First-principles data

Sr7CaPt2O12 [R32]
functional: r2SCAN meta-GGA
longitudinal e_max: 0.03 C m⁻²
longitudinal piezoelectric d constant maximised over direction: 0.3 pC/N
largest shear piezoelectric modulus d: 0.5 pC/N
absolute value of the hydrostatic piezoelectric charge coefficient: 0.0 pC/N
maximum g_33 over all directions: 2.3 mV m/N
max. thickness-mode k²: 0.0 %

Na10EuSn12 [I-43m]
functional: r2SCAN and PBEsol+U
longitudinal e_max: 0.18 C m⁻²
longitudinal piezoelectric d constant maximised over direction: 5.7 pC/N
largest shear piezoelectric modulus d: 9.8 pC/N
absolute value of the hydrostatic piezoelectric charge coefficient: 0.0 pC/N
maximum g_33 over all directions: 31.3 mV m/N
max. thickness-mode k²: 0.4 %

VMoO5 [Cm]
functional: r2SCAN+U and HSE06
longitudinal e_max: 2.33 C m⁻²
longitudinal piezoelectric d constant maximised over direction: 11.9 pC/N
largest shear piezoelectric modulus d: 26.0 pC/N
absolute value of the hydrostatic piezoelectric charge coefficient: 10.2 pC/N
maximum g_33 over all directions: 63.7 mV m/N
max. thickness-mode k²: 13.1 %

MgS [F-43m]
functional: r2SCAN meta-GGA
longitudinal e_max: 0.35 C m⁻²
longitudinal piezoelectric d constant maximised over direction: 5.4 pC/N
largest shear piezoelectric modulus d: 9.4 pC/N
absolute value of the hydrostatic piezoelectric charge coefficient: 0.0 pC/N
maximum g_33 over all directions: 93.4 mV m/N
max. thickness-mode k²: 2.1 %